DFT results

PBE0 run on SnSi4C5 (R3m), substitutional Ga on the Si site (Ga_Si) (site 2 of 4), 1 in 12 (remark: doubtful) finished: total magnetization of the cell = 0.107 Bohr magnetons, highest spin magnetic moment among all atomic sites = 0.010 Bohr magnetons
PBEsol run on NbTaLi2O6 (R3), substitutional Zr on the Ta site (Zr_Ta), 1 in 4 finished: total magnetization of the cell = 1 Bohr magnetons, highest spin magnetic moment among all atomic sites = 0.086 Bohr magnetons